* V2GaS4 (space group I41/amd), +1% uniaxial strain along [110]: HSE largest single-site spin moment (m_max) 2.070 Bohr magnetons
* α-MnMoO4-type chromium vanadate: HSE largest single-site spin moment (m_max) 2.826 Bohr magnetons [measured: CrVO4 (CrVO4 type, Cmcm): ordered moment 2.1 μB (for Cr, neutron diffraction)]